Cu2ZrP2 (P-3m1)
functional: DFT-PBEsol
remark: without LO-TO splitting
highest optical phonon frequency at Γ: 352 cm⁻¹

GaNbSc₂C (P4/mmm, no. 123)
functional: DFT-HSE06
B_0: 137 GPa